Q: What does DFT-PBEsol give for orthorhombic ScZr₃N in Cmcm (remark: doubtful: the average over energy may be far from the value at the Fermi level itself, and can even change the other way)?
A: The DOS near E_F (about ±0.4 eV) is 0.715 states/eV per atom.